First-principles data

At the HSE06-D3(BJ)//r2SCAN+rVV10 level, the reaction AsH3(g) → AsH2* + H* (dissociative adsorption; AsH2 goes to the Ga atom and H to the As atom) at two bonded surface atoms (bare Ga and bare As) on clean GaAs(110) surface under −3.0% in-plane strain (slab model with a 1.27 nm² lateral cell) (remark: not checked against measurements) shows an adsorption energy before reaction (negative if bound) of -0.82 eV, a reaction energy relative to the separated reactants of -0.26 eV and an energy change from the separated reactants to the product, at the best site located of -0.88 eV.